Calculated properties

formula, space group, method, formation energy [eV/atom]
tetragonal GaSnBi2, I-42d, r2SCAN+rVV10, 0.17
HfTi2CN2, C2/m, r2SCAN, -1.65